Computed values

Formula  Symmetry  System  Theory  Result
BaSrZr2As4O16  C2/m, #12  under +3.6% shear between [010] and [001]  revPBE0  calculated smallest direct gap 6.308 eV
Ca-Pt-Sn compound CaPtSn  P213, #198  -  SG4  volume 25.6 Å³ per atom